DFT results

| crystal | symmetry | system | theory | surface energy per unit area [J/m2] |
|---|---|---|---|---|
| cesium ytterbium iodide (CsYbI3) | #62 | (0 0 1) surface plane, thickness t = 4.2 Å | GGA-PBEsol | 0.22 |